gas-phase dissociative attachment (e + HfCl₃(NH₂) → NH₂⁻ + HfCl₃) by B2GP-PLYP-D3(BJ)//ωB97X-D3(BJ) (remark: not checked against measurements) -> thermochemical threshold E_th(0 K) 4.02 eV
O⁻ production by DEA to gas-phase PO₂I with POI as the neutral fragment by B2GP-PLYP-D3(BJ)//ωB97X-D3(BJ) (remark: not checked against measurements) -> thermochemical threshold E_th(0 K) 3.59 eV
gas-phase dissociative ionization e⁻ + InMe2(NC4H8) → InMe(NC4H8)⁺ + CH3 + 2 e⁻, ligand: pyrrolidino by B2GP-PLYP-D3(BJ)//ωB97X-D3(BJ) (remark: not checked against measurements) -> thermochemical threshold E_th(0 K) 8.62 eV
the gas-phase dissociative electron attachment e⁻ + CH3 → CH2 + H⁻ by r2SCAN-D4//ωB97X-D3(BJ) (remark: not checked against measurements) -> thermochemical threshold E_th(0 K) 3.94 eV
gas-phase dissociative electron attachment e⁻ + Me-amd → CH3NC(CH3)NCH2 + H⁻, parent molecule: the neutral radical of the N,N'-dimethylacetamidinato ligand by r2SCAN-D4//ωB97X-D3(BJ) (remark: not checked against measurements) -> thermochemical threshold E_th(0 K) 1.28 eV
the gas-phase dissociative ionization e⁻ + Mo(CO)6 → Mo(CO)5 + CO⁺ + 2 e⁻ by B2GP-PLYP-D3(BJ)//ωB97X-D3(BJ) (remark: not checked against measurements) -> thermochemical threshold E_th(0 K) 15.79 eV
gas-phase dissociative ionization e⁻ + ZnCl(dmp) → ZnCl + dmp⁺ (rearranged) + 2 e⁻, dmp: 3-dimethylaminopropyl by B2GP-PLYP-D3(BJ)//ωB97X-D3(BJ) (remark: not checked against measurements) -> thermochemical threshold E_th(0 K) 8.49 eV
GaH⁻ formation by electron attachment to gas-phase GaH₂ with loss of a neutral hydrogen atom by ωB97M-V//ωB97X-D3(BJ) (remark: not checked against measurements) -> thermochemical threshold E_th(0 K) 1.57 eV